LAK on r²SCAN geometries run on amorphous InGaZnO4 of low density (5.53 g/cm³), Zn atom (bonded to 3 O at 1.81 to 2.04 Å), defect-free, quenched sample 3 (remark: such values missed their lab check; a learned potential made the glass) finished: ⁶⁷Zn NMR quadrupolar coupling parameter C_Q = 53.7 MHz
r²SCAN ΔSCF run on α-quartz SiO2, F_O-S_O complex, charge -1, atom: S with 2 Si at 2.03 to 2.30 Å and 1 O at 2.62 Å, part of the defect (remark: such values missed their lab check, which had only other elements) finished: ΔE_B(S 2p) relative to S_O (q = 0) = -2.15 eV, S 2p initial-state CLS vs. S_O (q = 0) = -1.88 eV, final-state contribution to the S 2p core-level shift relative to S on the O site in charge state 0 = -0.27 eV
ωB97M-V//r²SCAN+rVV10 run on HfCl4 adsorbed on silicon (100)-(2×1) terminated with one F per dimer atom, coverage 0.85 per nm², reacted: split into HfFCl3 (with F from the surface, on F) and Cl (on Si), 1 Hf-Cl bond opened (remark: not checked against measurements; other products may be lower) finished: adsorption energy with surface reaction, referenced to the gas-phase molecule (exothermic negative) = -0.95 eV
r²SCAN+rVV10 run on clean Ru(0001), reaction [C5HF6O2]* + Ru(EtCp)2 → EtCp* + [C5HF6O2]Ru(EtCp)* (Ru(EtCp)2 = bis(ethylcyclopentadienyl)ruthenium) at a full inhibitor layer of hexafluoroacetylacetone (enol) (bound by Hhfac → C5HO2F6* + ½ H2; 2.5 per nm²), 1.57 nm² periodic slab model (remark: not checked against measurements; from a constrained structure, not a true saddle) finished: E_TS − E(separated reactants) = 5.73 eV, reaction barrier from the adsorbed state = 6.47 eV
r²SCAN+rVV10 run on one Bi atom adsorbed on the Ta-terminated side of a clean θ-TaN(0001) slab, not reacted with the substrate (remark: this method missed its lab check; the program warned about an electronic state; the slab's magnetism may be an artefact) finished: E_b = E_slab + E_atom − E_slab+atom = 4.68 eV
hybrid DFT (HSE06) run on m-HfO2, Si_Hf-V_Hf complex, lowest-energy configuration for each charge state (remark: the supercell may bias an open shell's anisotropy; not checked against measurements) finished: change in defect formation energy at -1.5% volumetric strain under hydrostatic deformation, charge state -3, Fermi level at the VBM = 148 meV, change in defect formation energy at +1.5% volumetric strain under hydrostatic deformation, charge state -3, Fermi level at the VBM = -124 meV, formation enthalpy change of the defect in charge state -3 with -2% equibiaxial strain in the (001) plane, Fermi energy at the valence-band edge = 312 meV, formation enthalpy change of the defect in charge state -3 with +2% equibiaxial strain in the (001) plane, Fermi energy at the valence-band edge = -394 meV, formation energy relative to the unstrained crystal at -1% strain under [100] uniaxial stress, charge -3, Fermi energy at the valence band edge = 140 meV, formation energy relative to the unstrained crystal at +1% strain under [100] uniaxial stress, charge -3, Fermi energy at the valence band edge = -154 meV
harmonic transition-state theory on r²SCAN+rVV10//rev-vdW-DF2 run on surface reaction CH2OH_ads → HCHO_ads + H_ads on Al3Sc(111), Al/Sc termination (remark: the same calculation in rev-vdW-DF2 missed its lab check on barriers) finished: log10 of the rate constant of the forward reaction in s⁻¹ at 200 °C = 7.3, log10 of the rate constant of the forward reaction in s⁻¹ at 300 °C = 8.2, log10 of the rate constant of the forward reaction in s⁻¹ at 400 °C = 8.8, log10 of the reverse rate constant in s⁻¹ at 300 °C, per site at unit coverages = -2.9
HSE06-D3(BJ)//r²SCAN+rVV10 with a CCSD(T) cluster correction run on β-Si3N4(0001) surface with 6.0 NH2/nm² and 6.0 NH/nm², reaction N-H* + SiH3(NiPr2) → N-SiH2(NiPr2)* + H2 (first ligand exchange), computational cell spanning 1.50 nm^2 (remark: not checked against measurements) finished: E_ads before reaction (negative = bound) = -0.60 eV, overall reaction energy ΔE (isolated reactants → isolated products) = -1.07 eV, reaction energy ΔE_r before product desorption, referenced to the separated reactants = -1.15 eV, desorption energy of the gas-phase product = 0.08 eV